When silicon nitride (0001) (P6₃/m) on top of cobalt disilicide (111) (Fm3̄m) is calculated with r²SCAN+rVV10 (remark: an idealized interface; this method failed its lab check), the inverse interface capacitance with both electronic and lattice screening is 0.4 m²/F and the extra SiO₂-equivalent thickness with electronic and lattice screening is 0.1 Å.
When silica(001) (P4₁2₁2) on top of tantalum(100) (Im3̄m) is calculated with r²SCAN+rVV10 (remark: an idealized interface; this method failed its lab check), the inverse interface capacitance with both electronic and lattice screening is -2.3 m²/F and the extra SiO₂-equivalent thickness with electronic and lattice screening is -0.8 Å.
When Zr₃GeO₈(001) (I4̄2m) on top of tantalum(100) (Im3̄m) is calculated with r²SCAN+rVV10 (remark: an idealized interface; this method failed its lab check), the inverse interface capacitance with both electronic and lattice screening is -0.4 m²/F and the extra SiO₂-equivalent thickness with electronic and lattice screening is -0.1 Å.
We ran r²SCAN+rVV10 on boron nitride (0001) (P6₃/mmc) on top of molybdenum(111) (Im3̄m) (remark: an idealized interface; this method failed its lab check) and found that its inverse interface capacitance with both electronic and lattice screening is -2.9 m²/F and its extra SiO₂-equivalent thickness with electronic and lattice screening is -1.0 Å.
When hafnium oxide (210) (Pca2₁) on top of titanium aluminide (101) (P4/mmm) is calculated with r²SCAN+rVV10 (remark: an idealized interface; this method failed its lab check), the inverse interface capacitance with both electronic and lattice screening is -0.1 m²/F and the extra SiO₂-equivalent thickness with electronic and lattice screening is 0.0 Å.